HfZrO4 in Pc, Sc on Hf's site next to Ti on Hf's site, polar orthorhombic phase, Hf and Zr in alternate (001) planes, charge 0, spin 1/2, about C1 symmetry, nucleus: O with 1 Hf at 2.02 Å, 1 Zr at 2.13 Å and 1 Sc at 2.16 Å, 2.71 Å from the atom with the most spin | PBEsol on HSE06 geometries (remark: a lower, rearranged state exists) | isotropic ¹⁷O HFCC: -5.51 MHz | anisotropic ¹⁷O hyperfine coupling constant b (A∥ = a + 2b): -11.7 MHz | atomic spin population (Voronoi partitioning): 0.074 electrons
ferroelectric orthorhombic HfO2, lanthanum on the hafnium site adjacent to a hydrogen interstitial defect, charge -1, spin 1/2, about C1 symmetry, nucleus: O with 4 Hf at 2.13 to 2.23 Å and 1 H at 2.30 Å, 2.3 Å from the atom with the most spin | r2SCAN on HSE06 geometries (remark: this charge is never the stable one; the electron may be partly the host's own; in a test radical the isotropic part was over 25% off the all-electron value) | isotropic ¹⁷O HFCC: -16.9 MHz | anisotropic ¹⁷O hyperfine coupling constant b (A∥ = a + 2b): -6.27 MHz
α-Al2O3, scandium on the aluminum site, charge +1, spin 1/2, about C1 symmetry, nucleus: O with 4 Al at 1.89 to 2.07 Å, 2.39 Å from the atom with the most spin | DD-PBE0 on HSE06 geometries | isotropic ¹⁷O HFCC: -36.1 MHz | anisotropic ¹⁷O hyperfine coupling constant b (A∥ = a + 2b): -42.0 MHz | ¹⁷O C_Q: -2.58 MHz | atomic spin population (Voronoi partitioning): 0.245 electrons
baddeleyite (ZrO2), chromium on the zirconium site, charge +1, spin 1/2, about C1 symmetry, nucleus: O with 1 Cr at 1.78 Å and 2 Zr at 2.16 to 2.21 Å, 1.78 Å from the atom with the most spin | HSE06 | isotropic ¹⁷O HFCC: 3.12 MHz | anisotropic ¹⁷O hyperfine coupling constant b (A∥ = a + 2b): -11.9 MHz | ¹⁷O C_Q: -3.99 MHz | asymmetry parameter of the electric-field-gradient (EFG) tensor: 0.40 | atomic spin population (Voronoi partitioning): 0.014 electrons | integrated p spin density inside the atomic PAW sphere: 0.003 electrons
β-Ga2O3 in C2/m, Fe on Ga's site next to Li on Ga's site, charge -2, spin 5/2, on the Ga site with 6 O at a mean 2.00 Å and the Ga site with 6 O at a mean 2.00 Å, about C1 symmetry, nucleus: O with 3 Ga at 1.85 to 2.11 Å and 1 Fe at 2.08 Å, 2.08 Å from the atom with the most spin | HSE06 | isotropic ¹⁷O HFCC: -9.87 MHz | anisotropic ¹⁷O hyperfine coupling constant b (A∥ = a + 2b): -2.89 MHz | ¹⁷O C_Q: -2.99 MHz | asymmetry parameter of the electric-field-gradient (EFG) tensor: 0.47 | atomic spin population (Voronoi partitioning): 0.079 electrons | atomic s spin population ρ_s (PAW sphere): 0.006 electrons